DFT results

the reaction Al(CH3CH(CH2)CH3)2Cl* → Al(CH3CH(CH2)CH3)2* + Cl* on Al-terminated Ni2Al3(10-11) | harmonic transition-state theory on optB88-vdW//rev-vdW-DF2 (remark: the same calculation in rev-vdW-DF2 missed its lab check on barriers) | base-10 logarithm of the forward reaction rate constant in s⁻¹ at 200 °C: 8.8 | base-10 logarithm of the forward reaction rate constant in s⁻¹ at 300 °C: 9.4 | base-10 logarithm of the forward reaction rate constant in s⁻¹ at 400 °C: 9.9 | log10 of the reverse rate constant in s⁻¹ at 300 °C, per site at unit coverages: 8.6 | reactive sticking coefficient at 300 °C (log10): 0.0
AlSb, substitutional C on the Al site, q = -1, n_def = 1 × 10²⁰ cm⁻³, no scattering by free carriers | PBEsol (partly with r²SCAN force constants) + T-matrix and Boltzmann transport (remark: the same calculation in r2SCAN missed its lab check on dopants that give free carriers; the defect's scattering is probably a little low; from a small supercell, whose images affect the defect strongly) | mean phonon-defect scattering rate at 0.5 THz (force-constant perturbation only): 0.11 ns⁻¹ | mean phonon-defect scattering rate at 1 THz (force-constant perturbation only): 2.5 ns⁻¹ | mean phonon-defect scattering rate at 1.5 THz (force-constant perturbation only): 22 ns⁻¹ | mean phonon-defect scattering rate at 2 THz (force-constant perturbation only): 38 ns⁻¹ | mean phonon-defect scattering rate at 3 THz (force-constant perturbation only): 8.2 ns⁻¹
hydroxylated (001) face of monoclinic-phase HfO₂ bearing 7.6 bridging OH groups per square nanometer, C atom (bonded to H, N and C; one of 2 alike) of intact adsorbed pyridine, adsorbed at a surface density of 0.95 × 10¹⁴ per cm² | HSE06 ΔSCF on r²SCAN+rVV10 geometries (remark: not checked against measurements) | core-level C 1s binding-energy shift relative to C bonded to H, N and C in gaseous pyridine: -0.20 eV
Si4O5N2 on Si(001), Si atom (bonded to 1 H at 1.67 Å and 4 Si at 2.34 to 2.47 Å; bonded to the added H; 6.5 Å into the Si from the interface) at interstitial H (charge -1; 7.4 Å into the Si from the interface) in a stack | PBEsol ΔSCF on HSE06 geometries (remark: atoms' shifts narrowly missed their lab check; one small model of the interface; the frozen core made Si's shifts 12% too large in test molecules) | Si 2p core-level shift relative to the same atom in the defect-free structure: -0.42 eV | initial-state contribution to the Si 2p core-level shift relative to the same atom without the defect: -0.43 eV | Si 2p ΔBE, final-state part (with defect minus without, same atom): 0.01 eV